According to r²SCAN+rVV10, AgInSeS (I212121) has a calculated VBM–CBM gap of 0.60 eV.